non-crystalline Zn$_{0.67}$Mg$_{0.25}$Ge$_{0.08}$O$_{1.08}$; r2SCAN (remark: a learned potential made the glass); dielectric constant κ (static) 11.5
amorphous Si49Y30Al21 oxynitride with 32% N; r²SCAN+rVV10 (remark: a learned potential made the glass); mass density (ρ) 3.659 g/cm³; Young's modulus E 128 GPa; mean cation coordination number 4.78; bond length averaged over all bonds 1.974 Å; energy of formation ΔE$_f$ -2.64 eV per atom
non-crystalline Zr$_{0.5}$Ti$_{0.28}$Pb$_{0.22}$O$_{1.78}$; r²SCAN+rVV10 (remark: a learned potential made the glass); mass density (ρ) 5.793 g/cm³; Young's modulus E 88.7 GPa; mean cation coordination number 5.97; bond length averaged over all bonds 2.155 Å; energy of formation ΔE$_f$ -3.16 eV per atom
non-crystalline La$_{0.44}$Si$_{0.36}$Pb$_{0.2}$O$_{1.58}$; r²SCAN with HSE06's shift (remark: a learned potential made the glass); computed Tauc optical gap 4.09 eV; n at 633 nm 1.955
non-crystalline Zr$_{0.83}$Si$_{0.17}$O$_2$; r2SCAN (remark: a learned potential made the glass); dielectric constant κ (static) 19.8
non-crystalline B$_{0.52}$Si$_{0.48}$O$_{1.74}$; r2SCAN (remark: a learned potential made the glass); dielectric constant κ (static) 3.67
non-crystalline Ta$_{0.5}$Bi$_{0.45}$Ti$_{0.05}$O$_{2.025}$; r²SCAN+rVV10 (remark: a learned potential made the glass); mass density (ρ) 8.072 g/cm³; Young's modulus E 69.3 GPa; mean cation coordination number 5.72; bond length averaged over all bonds 2.125 Å; energy of formation ΔE$_f$ -2.44 eV per atom
non-crystalline Al$_{0.35}$Si$_{0.27}$La$_{0.2}$Ta$_{0.18}$O$_{1.815}$; HSE06 (remark: a learned potential made the glass); computed E$_g$ including tail states 5.25 eV
amorphous Si55Al45 oxynitride with 20% N; r²SCAN with HSE06's shift (remark: a learned potential made the glass); computed Tauc optical gap 5.73 eV; n at 633 nm 1.666
non-crystalline La$_{0.73}$Ta$_{0.17}$Hf$_{0.1}$O$_{1.72}$; r²SCAN with HSE06's shift (remark: a learned potential made the glass); computed Tauc optical gap 5.16 eV; n at 633 nm 2.092
non-crystalline Ti$_{0.75}$Pb$_{0.25}$O$_{1.75}$; r²SCAN with HSE06's shift (remark: a learned potential made the glass); computed Tauc optical gap 3.57 eV; n at 633 nm 2.426
a-B$_{22}$Co$_{68}$P$_{10}$; r2SCAN (remark: a learned potential made the glass); mass density (ρ) 7.850 g/cm³; mean coordination 11.6; bond length averaged over all bonds 2.370 Å; energy of formation ΔE$_f$ -0.0716 eV per atom